[HSE03] Zr4AuC2As [P-6m2], Hf substituting for Zr (site 2 of 2), 1 in 16: DOS near EF (about ±0.4 eV) = 0.440 states/eV per atom